Computed values

With HSE06 on r²SCAN geometries, we obtain for an O atom (bonded to 2 In, 1 Ga and 1 Zn; to 1 In, 1 Ga and 2 Zn without the defect; 2.58 Å from the defect) at an O vacancy holding one H (charge +1; as H on metal; the missing O was bonded to 2 In and 2 Zn; nearest metals In at 1.9 Å, Zn at 1.9 Å, In at 2.4 Å, Zn at 2.4 Å and Zn at 3.7 Å) in In-Ga-Zn oxide (amorphous, 2:1:3 metal atomic ratio) (remark: such values missed their lab check; a learned potential made the glass; the sign means little, as η is near 1) a ¹⁷O quadrupolar coupling constant C_Q of 3.62 MHz.
Calculations on an O atom (bonded to 3 In and 1 Zn; 2.75 Å from the defect) at an O vacancy holding two H (charge +2; as one H on metal and a hydroxyl; the missing O was bonded to 3 In and 1 Zn; nearest metals In at 1.9 Å, In at 2.3 Å, Zn at 2.6 Å, In at 2.8 Å and In at 3.4 Å) in In-Ga-Zn oxide (amorphous, 10:1:1 metal atomic ratio) with r²SCAN (remark: such values missed their lab check; a learned potential made the glass) yield a ¹⁷O quadrupolar coupling constant C_Q of 2.43 MHz and an EFG asymmetry parameter η of 0.39.
With LAK on r²SCAN geometries, we obtain for an O atom (bonded to 1 Ga and 2 Zn; 2.99 Å from the defect) at an O vacancy holding one H (charge -1; as H on metal; the missing O was bonded to 1 Ga and 3 Zn; nearest metals Zn at 2.0 Å, Ga at 2.0 Å, In at 2.1 Å, Zn at 2.8 Å and Ga at 2.9 Å) in InGaZnO<sub>4</sub> (amorphous, quench rate = 3 K/ps) (remark: such values missed their lab check; a learned potential made the glass; metals trap two of the electrons, and in HSE06 such forms are almost never as stable as charge +1) a ¹⁷O quadrupolar coupling constant C_Q of 3.50 MHz.
With LAK on r²SCAN geometries, we obtain for an O atom (bonded to 2 In, 1 Ga and 1 Zn at 1.85 to 2.24 Å) in amorphous In-Ga-Zn oxide (In:Ga:Zn = 4:2:3) (defect-free, quenched sample 2) (remark: such values missed their lab check; a learned potential made the glass; the sign means little, as η is near 1) a ¹⁷O quadrupolar coupling constant C_Q of -2.49 MHz.
With LAK on r²SCAN geometries, we obtain for an O atom (bonded to 1 In, 2 Ga and 1 Zn; 3.08 Å from the defect) at an O vacancy holding one H (charge +1; as H on metal; the missing O was bonded to 1 In and 2 Zn; nearest metals Zn at 1.8 Å, In at 2.0 Å, Zn at 2.8 Å, Zn at 2.9 Å and Zn at 3.0 Å) in In-Ga-Zn oxide (amorphous, 1:1:2 metal atomic ratio) (remark: such values missed their lab check; a learned potential made the glass) a ¹⁷O quadrupolar coupling constant C_Q of 3.28 MHz.
With LAK on r²SCAN geometries, we obtain for an O atom (bonded to 3 In and 1 Zn; 3.77 Å from the defect) at an O vacancy holding two H (charge +2; as one H on metal and a hydroxyl; the missing O was bonded to 3 In; nearest metals In at 2.0 Å, In at 2.3 Å, In at 2.6 Å, In at 2.9 Å and In at 3.3 Å) in In-Ga-Zn oxide (amorphous, 5:1:6 metal atomic ratio) (remark: such values missed their lab check; a learned potential made the glass; the sign means little, as η is near 1) a ¹⁷O quadrupolar coupling constant C_Q of 1.82 MHz.
With LAK on r²SCAN geometries, we obtain for an O atom (bonded to 2 In and 1 Zn at 1.93 to 2.08 Å) in In-Ga-Zn oxide (amorphous, 2:2:1 metal atomic ratio) (melt-quench model no. 2, without defects) (remark: such values missed their lab check; a learned potential made the glass) a ¹⁷O quadrupolar coupling constant C_Q of 5.77 MHz.
Calculations on an O atom (bonded to 4 In; 2.69 Å from the defect) at an O vacancy (charge +2; the missing O was bonded to 4 In; nearest metals In at 2.3 Å, In at 2.3 Å, In at 2.5 Å, In at 2.6 Å and Ga at 3.7 Å) in amorphous In-Ga-Zn oxide (In:Ga:Zn = 4:1:1) with r²SCAN (remark: such values missed their lab check; a learned potential made the glass) yield a ¹⁷O quadrupolar coupling constant C_Q of 3.99 MHz and an EFG asymmetry parameter η of 0.51.
Calculations on an O atom (bonded to 3 Ga at 1.86 to 1.95 Å) (the 3rd highest in coupling of 3 such) in amorphous Ga<sub>2</sub>O<sub>3</sub> (a-Ga<sub>2</sub>O<sub>3</sub>) (melt-quench model no. 1, without defects) with LAK on r²SCAN geometries (remark: such values missed their lab check; a learned potential made the glass) yield a ¹⁷O quadrupolar coupling constant C_Q of 4.66 MHz.
With LAK on r²SCAN geometries, we obtain for an O atom (neighbours Zn at 1.81 Å (which has 3 O), Zn at 1.98 Å (4 O), Zn at 2.01 Å (4 O); 3.54 Å from the defect) at interstitial H (charge -1; as H on metal; nearest metals Zn at 1.6 Å, Zn at 1.8 Å, Zn at 2.6 Å, Ga at 2.9 Å and Zn at 3.2 Å) in amorphous gallium zinc oxide with an atomic Ga:Zn ratio of 1:5 (remark: such values missed their lab check; a learned potential made the glass; usually not the lowest form at this charge; the sign means little, as η is near 1) a ¹⁷O quadrupolar coupling constant C_Q of 2.96 MHz and an EFG asymmetry parameter η of 0.97.
With HSE06 on r²SCAN geometries, we obtain for an O atom (bonded to 1 In and 2 Ga; 2.67 Å from the defect) at an O vacancy holding two H (charge +2; as one H on metal and a hydroxyl; the missing O was bonded to 1 In and 2 Ga; nearest metals Ga at 1.8 Å, Ga at 1.9 Å, In at 2.4 Å, Ga at 3.4 Å and In at 3.8 Å) in amorphous indium gallium oxide with an atomic In:Ga ratio of 1:1 (remark: such values missed their lab check; a learned potential made the glass) a ¹⁷O quadrupolar coupling constant C_Q of 6.16 MHz.
With r²SCAN, we obtain for an O atom (bonded to 1 In, 1 Ga and 1 Zn; 3.73 Å from the defect) at an O vacancy (charge 0; the missing O was bonded to 1 In, 1 Ga and 1 Zn; nearest metals In at 1.9 Å, Zn at 2.0 Å, Ga at 2.0 Å, Zn at 3.2 Å and Zn at 3.3 Å) in In-Ga-Zn oxide (amorphous, 1:1:4 metal atomic ratio) (remark: such values missed their lab check; a learned potential made the glass; it may ionize in a larger cell) a ¹⁷O quadrupolar coupling constant C_Q of 5.17 MHz and an EFG asymmetry parameter η of 0.57.